Calculated properties

## Cmcm Pd3S(001) on Fm-3m CoSi2(110)
r²SCAN+rVV10 results
remark: the work of separation and contact potential missed their lab checks
contact potential: 0.24 eV

## Rb2U3S6 in C2/m
DFT-HSE06 results
computed least direct gap: 0.40 eV

## monoclinic Bi3AsSe3 in No. 11
r²SCAN with spin–orbit coupling results
remark: The undoped crystal's own electrons and holes change the coefficient by 10 μV/K or more up to 10¹⁹ per cm³ at 300 K, up to 10²⁰ at 600 K and up to 10²⁰ at 900 K, and the second set's often at heavier doping and lower temperature too. Those values, of which some even have their sign reversed, hang on the gap, and on giving electrons and holes the same relaxation time. r2SCAN usually makes a gap too narrow. HSE06 gives these bands a gap of 0.04 eV
undoped Seebeck coefficient (best conducting, 600 K): -6 μV/K
undoped Seebeck coefficient (best conducting, 900 K): -46 μV/K

## vacancy-ordered double perovskite Rb2RuCl6
r²SCAN+rVV10 results
mean Bader basin volume (Rb): 26.1 Å³
mean Bader basin volume (Ru): 12.4 Å³
mean Bader basin volume (Cl): 28.5 Å³

## monoclinic La4Ga2N (lanthanum gallium nitride) in No. 12
DFT-r2SCAN results
field gradient's asymmetry (Ga): 0.29
field gradient Vzz (N): 0.21 ×10²¹ V/m²
field gradient's asymmetry (N): 0.81

## orthorhombic Sr-Ir-Al compound SrIr2Al5 in No. 71, 193Ir Mössbauer spectrum
DFT-r2SCAN results
quadrupole splitting (Ir): 0.66 mm/s
field gradient Vzz (Ir): 4.03 ×10²¹ V/m²
field gradient's asymmetry (Ir): 0.66

## tetragonal SrRh2O4 (strontium rhodium oxide) in No. 80
DFT-r2SCAN results
resistivity times mean free path along worst axis: 157 ×10⁻¹⁶ Ω m²
spin polarisation of current: -99 %

## tetragonal Fe-Rh compound Fe2Rh in No. 139
r²SCAN with spin–orbit coupling results
magnetic anisotropy constant: 0.090 MJ/m³
magnetic anisotropy energy: 0.011 meV per magnetic atom
magnetic anisotropy field: 0.11 T
magnetic hardness parameter: 0.16
bound on the energy product: 171 kJ/m³

## tetragonal Cu2HgO4 (copper mercury oxide) in No. 88, Hg_i defect, in equilibrium with the phases into which the crystal would decompose
r²SCAN with HSE06 band edges results
remark: further charges may be stable
formation energy with Fermi level in mid gap: 2.40 eV

## triclinic Rb6CrF12 (rubidium chromium fluoride) in No. 2
DFT-r2SCAN results
net moment: 0.00 μB per atom

## rhombohedral AuOCl (gold oxychloride) in No. 148
DFT-r2SCAN results
field gradient Vzz (Au): 6.91 ×10²¹ V/m²
field gradient's asymmetry (Au): 0.42
quadrupole coupling size (Au): 91.4 MHz
highest NQR line (Au): 47.0 MHz

## trigonal Eu3Rh2H12 (europium rhodium hydride) in No. 164
r²SCAN+U results
Curie temperature: 18 K
mean field temperature: 24 K
Curie Weiss temperature: 23 K
magnon bandwidth: 3.2 meV
spin wave stiffness: 5.4 meV Å²
exchange stiffness: 0.24 pJ/m